Computed values

Sr4ZrTi3O12 (Pmmm), -0.5% biaxial strain in the (010) plane / r2SCAN / lattice constant a: 3.973 Å / unit-cell edge length b: 5.627 Å / unit-cell parameter c: 11.17 Å / mass per unit volume: 5.170 g/cm³ / average nearest-neighbor distance: 2.108 Å / smallest first-neighbour distance of zirconium: 1.987 Å